compound; space group; system; theory; remark; result
SiHCl2 on Si-terminated TaSi2(10-12) with 6.5 I atoms per nm² preadsorbed; -; surface cell area 1.53 nm²; rev-vdW-DF2; "this method missed its lab check on clean surfaces; the surface itself rearranges; the layer rearranges into a higher form than its reference, and a lower one may exist; an adsorbed state may be short-lived; the search may have missed a lower arrangement of the layer"; "formation energy w.r.t. HCl(g) + SiH4(g) + H2(g) -1.14 eV; E_ads − E_ads(clean surface), positive if weaker 1.32 eV"
OsAl; Pm-3m, no. 221; vacancy-assisted gold migration, substitutional on the Al site, paired with an Al vacancy, chemical potentials limited by the elemental phases or spontaneous vacancy formation, competing compounds neglected; optB86b-vdW on r²SCAN geometries; "the same calculation in r2SCAN missed its lab check; a lower, disordered structure isn't counted; an upper bound; diffusion in real samples may be far faster"; "activation energy of diffusion with equilibrium vacancies, Os-rich 5.67 eV; activation energy of diffusion with equilibrium vacancies, Al-rich 6.41 eV"
a-GaZnO (Ga:Zn = 1:1); -; "Zn atom (with a share of the trapped electrons; neighbours O at 1.90, 2.03 and 2.11 Å; nearest metal Ga at 2.43 Å; 2.58 Å from the defect) at an O vacancy holding one H (charge -1; as H on metal; the missing O was bonded to 1 Ga and 3 Zn; nearest metals Zn at 1.7 Å, Zn at 1.9 Å, Ga at 2.2 Å, Zn at 2.6 Å and Ga at 3.2 Å)"; r²SCAN; "such values missed their lab check; a learned potential made the glass; metals trap two of the electrons"; "QCC C_Q for Zn-67 34.6 MHz; EFG asymmetry parameter η 0.61"
2H-AlN; -; silicon–hafnium defect pair (Si_{Al}–Hf_{Al}), minimum-energy configuration at every charge state; DD-r²SCAN; not checked against measurements; "P_min (q = -1, EF at VBM), lowest principal value of the elastic dipole tensor Pij (P > 0 for expansion) 8.2 eV; median eigenvalue of Pij for q = -1 and EF = Ev (positive = lattice expansion) 19.6 eV; elastic dipole tensor, max. principal value (q = -1, EF at VBM, > 0 for expansion) 23.6 eV"
amorphous oxide with a metal composition of In:Ga:Zn = 1:4:1; -; "H atom (neighbours Ga at 1.76 Å (which has 3 O), Ga at 1.77 Å (3 O); nearest O at 2.67 and 2.69 Å) at an O vacancy holding one H (charge +1; as H on metal; the missing O was bonded to 3 Ga; nearest metals Ga at 1.8 Å, Ga at 2.0 Å, Ga at 2.5 Å, Ga at 3.4 Å and In at 3.6 Å)"; r²SCAN; "such values missed their lab check, which had only other elements; a learned potential made the glass"; "²H QCC (C_Q) 0.057 MHz; EFG asymmetry parameter η 0.42"
O_i point defect near the interface of a-HfO2 on a-SiO2; -; 4.0 Å deep in the amorphous SiO2 measured from interface #1, number of bonds: 2 to O for charge +2 e, 3 to Hf for charge -2 e; HSE06; "one site in one model; shallow levels aren't counted; the defect moves or rebonds away from this site; its depth differs with its charge"; "stable charge state at the VBM of amorphous HfO2 2 e; thermodynamically stable charge state for EF at the a-HfO2 CBM -2 e"
bixbyite In2O3; -; interstitial nitrogen (N_{i}), charge +2, spin 1/2, about C1 symmetry, nucleus: O with 1 N at 1.34 Å and 2 In at 2.21 to 2.27 Å, 1.34 Å from the atom with the most spin; HSE06; -; integrated p spin density inside the atomic PAW sphere 0.106 electrons
alpha-quartz SiO2; -; vacancy–germanium defect pair (V_{Si}–Ge_{Si}), minimum-energy configuration at every charge state; HSE06; "depends on the cell's size; the supercell may bias an open shell's anisotropy; not checked against measurements"; "thermodynamic transition level ε(0/-1) relative to the valence band maximum at a hydrostatic volumetric strain of -1.5% 3.702 eV; thermodynamic transition level ε(0/-1) relative to the valence band maximum at a hydrostatic volumetric strain of +1.5% 3.996 eV; defect level E(0/-1) − Ev, (001) biaxial strain of -2% 3.286 eV; defect level E(0/-1) − Ev in the most stable orientation, uniaxially stressed along [100] to -1% strain 3.583 eV; defect level E(0/-1) − Ev in the most stable orientation, uniaxially stressed along [100] to +1% strain 3.914 eV"
bare GaN(10-10) surface; -; "surface Ga atom (bonded to 3 N, and to C of the adsorbate; 0.1 Å above the adsorbate-free surface's top heavy atom) beside intact adsorbed CO, 1.01 nm⁻² coverage"; r²SCAN ΔSCF on r²SCAN+rVV10 geometries; its lab check passed, but had no case like this; "Ga 2p3/2 chemical shift referenced to the substrate's own Ga 2p3/2 line 0.36 eV; Ga 2p3/2 BE shift from the substrate line (initial-state part only) 0.50 eV; final-state (screening) contribution to the Ga 2p3/2 binding energy shift from the substrate line -0.14 eV"
SiH3Cl(ads) on bare monoclinic-phase ZrO2(-111); -; associative (non-dissociative) adsorption at 0.75 nm⁻²; RPBE-D3//r²SCAN+rVV10; "not checked against measurements; at best metastable, as a reacted form is lower in r2SCAN+rVV10"; Ead (negative values indicate attraction to the surface) -0.65 eV
a-InZnO (In:Zn = 1:5); -; "O atom (neighbours Zn at 2.00 Å (which has 5 O), Zn at 2.01 Å (4 O), Zn at 2.11 Å (5 O), Zn at 2.12 Å (4 O), In at 2.24 Å (6 O); 3.9 Å from the defect) at interstitial H (charge -1; as H on metal; nearest metals Zn at 1.6 Å, Zn at 1.7 Å, Zn at 2.9 Å, Zn at 3.2 Å and Zn at 3.2 Å)"; HSE06 on r²SCAN geometries; "such values missed their lab check; a learned potential made the glass; usually not the lowest form at this charge; includes a lasting rearrangement of the glass; the sign means little, as η is near 1"; "¹⁷O quadrupole coupling C_Q (eQV_zz/h) -2.30 MHz; EFG asymmetry parameter η 0.90"
rearranged form of amorphous Al2O3 with F, then modified (O replaced by 2 F: 5.4 per nm²); -; recoil ejection of AlF from the surface, outward-normal kick to the whole AlF group incl. shared ligands, 1 Al-O, 3 Al-F and 1 F-Al bonds to the surface, Al 2.14 Å below the highest atom, 1.11 nm² cell, 0 K, one trajectory, 13.33 eV recoil, departing fragment = kicked atoms plus ligands that stayed on them, minus any that broke away; r²SCAN molecular dynamics; a learned potential made the glass; "drag-back force on the escaping fragment at 7.3 fs 5.74 eV/Å; drag-back force on the escaping fragment at 14.97 fs 4.94 eV/Å; drag-back force on the escaping fragment at 24.33 fs 4.98 eV/Å; drag-back force on the escaping fragment at 35.51 fs 4.88 eV/Å; drag-back force on the escaping fragment at 50.03 fs 1.53 eV/Å; drag-back force on the escaping fragment at 70.38 fs 1.13 eV/Å"
Cu diffusion along the Σ7 (21-30)[0001] symmetric tilt grain boundary in hcp Ru; -; -; PBEsol; "the same calculation in r2SCAN missed its lab check; may depend on the cell's width"; "Em(Cu_Ru–V_Ru) along [0001] 2.00 eV; migration energy of the Cu interstitial or interstitialcy along [4-510] 3.83 eV"
gaseous Co(CO)(NO)(CNMe); -; name: carbonyl(methyl isocyanide)(nitrosyl)cobalt; G0W0@ωB97X-D3(BJ)//ωB97X-D3(BJ); "not checked against measurements; spin-contaminated"; "vertical ionization energy from occupied level 7 (counted from the HOMO, degenerate levels as one) 8.8 eV; vertical ionization energy from occupied level 8 (counted from the HOMO, degenerate levels as one) 9.4 eV; vertical ionization energy from occupied level 9 (counted from the HOMO, degenerate levels as one) 13.4 eV; vertical ionization energy from occupied level 10 (counted from the HOMO, degenerate levels as one) 13.6 eV; vertical ionization energy from occupied level 11 (counted from the HOMO, degenerate levels as one) 13.7 eV; vertical ionization energy from occupied level 12 (counted from the HOMO, degenerate levels as one) 14.0 eV"
4H-SiC; P63mc, no. 186; defect pair of a substitutional vanadium impurity at the silicon site and silicon on the carbon site, 4H polytype, charge +3, on the C site with 4 Si at 1.88 to 1.90 Å, atom: Si with 3 C at 1.83 to 1.94 Å and 1 V at 2.33 Å, 2.0 Å from the defect; r²SCAN; -; "ground-state partial charge on silicon from Bader analysis 2.09 e; shift in the QTAIM atomic charge of Si from its value in the defect-free crystal -0.65 e"
reaction Cu(iPr-amd)* → Cu(CH3CH(CH2)NC(CH3)NCH(CH3)CH3)* + H* on Al-terminated θ-CuAl2(001) precovered with 5.5 C2H5 per nm²; -; 1.83 nm² cell, iPr-amd: N,N'-diisopropylacetamidinate; optB88-vdW//rev-vdW-DF2; "the same calculation in rev-vdW-DF2 missed its lab check on clean surfaces' barriers; the surface itself rearranges; the layer rearranges into a higher form than its reference, and a lower one may exist; an adsorbed state may be short-lived"; forward activation barrier from the adsorbed reactant 1.96 eV